HSE06 predicts that FePt₂Zn (space group P4/mmm) has a calculated band gap of 0.00 eV.

AM05 predicts that K₂Na₂CuPdS₄ (space group Cm) has a calculated band gap of 0.00 eV.

HISS gives HfS (space group I4₁md) a calculated band gap of 0.42 eV.

r²SCAN+D3(BJ)-ATM predicts that Hf₂Ti₂VSe₁₀ (space group C2/m) has a calculated band gap of 0.00 eV.

HSE06 predicts that the (110) surface of TaRuCoZn (space group F-43m) (12.7 Å film) has a calculated band gap of 0.00 eV.

HISS predicts that the HfZrCS(112̄0) surface (space group R3m) (6.7 Å slab) has a calculated band gap of 0.00 eV.

LDA gives the Y₂IrGe(100) surface (space group P2₁/m) (10.7 Å slab) a calculated band gap of 0.00 eV.

HSE06 gives the (010) surface of BaPd2Ga (space group Pmmn) (13.9 Å film) a calculated band gap of 0.00 eV.

WC predicts that MgWRh₂ (space group P4/mmm) has a calculated band gap of 0.00 eV.

HSE06 gives a (100)-oriented film of MoCo₂Pt (roughly 7 Å in thickness, outermost Co sites occupied by Ir) a calculated band gap of 0.00 eV.

HSE06 predicts that the BaAlSiF(100) surface (space group P4/nmm) (4.2 Å slab) has a calculated band gap of 1.07 eV.

PBEsol gives the In₂GaAs₂Sb(101̄0) surface (space group P3̄m1) (13.6 Å slab) a calculated band gap of 0.00 eV.

mBEEF gives the Ba₂SrAg(100) surface (space group Pnma) (12.7 Å slab) a calculated band gap of 0.00 eV.

PBEsol gives the CoPt₅Ni₆(001) surface (space group Immm) (11.2 Å slab) a calculated band gap of 0.00 eV.

OFR2 predicts that Y₆NiSi₂ (space group P6̄2m) has a calculated band gap of 0.00 eV.

HSE06 predicts that Pb4SnS2Se3 (space group Cm) has a calculated band gap of 0.56 eV.